Calculations on an O atom (bonded to 3 In and 1 Zn at 2.13 to 2.16 Å) in indium zinc oxide (amorphous, 5 In per 1 Zn) (quenched sample no. 2, free of defects) with HSE06 on r²SCAN geometries (remark: such values missed their lab check; a learned potential made the glass) yield an electric quadrupole coupling constant C_Q of the O-17 nucleus of 2.67 MHz.
Calculations on the Co–vacancy pair in hcp Ru [P6_3/mmc, hexagonal] (in the lowest-energy configuration along its migration path) with RPBE yield a local magnetic moment on the solute atom of 0.8 Bohr magnetons and a ΔM_tot (defective minus pristine cell) of 0.8 Bohr magnetons.
Calculations on the [001] step on the (110) surface of W [Im-3m, cubic] (vicinal (320), 11.2 Å terraces, step height 1 ML, no reconstruction, avg. over W sites with CN = 10 for r_cut = 3.28 Å) with DFT-PBEsol yield an outward relaxation perpendicular to the vicinal surface relative to the bulk-terminated position of -0.08 angstrom, a mean signed deviation of bond lengths from their bulk values of -1.1 % and a mean energy of the filled d states (EF set to zero) of -2.45 eV.
Calculations on the reaction Mo(NtBu)2(NMe2)2 → Mo(NtBu)2(NMe2)* + NMe2* (Mo(NtBu)2(NMe2)2 = bis(tert-butylimido)bis(dimethylamido)molybdenum) at a full inhibitor layer of butanal (bound by butanal → C4H7O* + ½ H2; 5.9 per nm²) on clean Mo(110) (A = 1.54 nm² per cell) with r²SCAN+rVV10 (remark: not checked against measurements; a structure isn't fully relaxed; from a constrained structure, not a true saddle) yield an ETS − E(separated reactants) of 4.75 eV, a transition-state energy relative to the adsorbed state of 5.45 eV and a shift of the transition-state energy by the inhibitor, inhibited less uninhibited surface, each at its best site of 9.41 eV.
With r²SCAN+rVV10, we obtain for polar orthorhombic (Pca21) HfO2 ((001)-oriented film, -3% biaxial strain) (remark: not checked against measurements) an a of 5.074 angstrom, a b of 4.868 angstrom and a c-axis lattice constant of 5.147 angstrom.
Calculations on Pca2₁ Hf0.5Zr0.5O2 with 3.12% Mg on cation sites, compensated by vacancies on 1.56% of O sites ((111) film, -1% biaxial strain, one Zr16Hf15MgO63 SQS) with r²SCAN+rVV10 yield a cell volume per cation of 33.16 Å³, a mean polar shift of the anions from ideal fluorite positions of 0.279 angstrom and a (σxx + σyy)/2 with z along the plane normal, tensile positive of -3.5 GPa.
Calculations on an O atom (bonded to 2 In and 1 Zn at 1.99 to 2.09 Å) in a-InGaZnO (In:Ga:Zn = 4:1:1) (quenched sample no. 3, free of defects) with HSE06 on r²SCAN geometries (remark: such values missed their lab check; a learned potential made the glass) yield an electric quadrupole coupling constant C_Q of the O-17 nucleus of 5.83 MHz.
Calculations on the gas-phase reaction CoCp(CO) + SiH3NHSiH3 → CoH(N(SiH3)2)Cp(CO) (second reactant: a molecular model of an imide bridge; surface modeled: silicon nitride) with ωB97X-D3(BJ) yield a Hirshfeld charge of the cobalt atom in the product of 0.12 e.
With LAK on r²SCAN geometries, we obtain for a Ga atom (bonded to 4 O; 3.73 Å from the defect) at interstitial H (charge +1; as a hydroxyl; nearest metals Zn at 2.5 Å, In at 2.7 Å, Ga at 3.2 Å, Ga at 3.4 Å and Zn at 3.5 Å) in low-density a-InGaZnO4 (ρ = 5.24 g/cm³) (remark: such values missed their lab check; a learned potential made the glass) a ⁷¹Ga NMR quadrupolar coupling parameter C_Q of -13.0 MHz.
Calculations on Fe_W in free-standing monolayer 2H-WS2 with r²SCAN+rVV10 (remark: not checked against measurements) yield an E_f(q=0), references bcc Fe and bcc W of 3.30 eV.
Calculations on the gas-phase dissociative electron attachment e⁻ + Al(NMe2)2 → Al(NMe2) + NMe2⁻ with B2GP-PLYP-D3(BJ)//ωB97X-D3(BJ) (remark: not checked against measurements) yield a thermochemical threshold at 0 K of 1.55 eV.
With rev-vdW-DF2, we obtain for an ordered monolayer of the carboxylic acid C12H22O2 (R-COOH → RCOO* + H*, R = undec-10-enyl, H* on a surface anion) on bare (111) surface of Cu2O (Γ = 3.23 molecules nm⁻², 1/cell) (remark: this kind of calculation missed its lab check; such changes were mostly too negative; a non-stoichiometric surface may be more stable; protons moved, so the layer isn't quite the equation's product; includes a rearrangement of the surface) a ΔWF upon coating (vacuum-level offset, band bending not included) of -1.10 eV.